First-principles data

[DFT-r2SCAN] CaAu₅ (space group F4̄3m): one-dimensional rms displacement of Ca atoms at 298 K = 0.118 angstrom, one-dimensional rms displacement of Au atoms at 298 K = 0.143 angstrom